DFT results

SiTeO4 (Cmmm), at 5 GPa
functional: GGA-PBE
theoretical smallest direct gap: 0.848 eV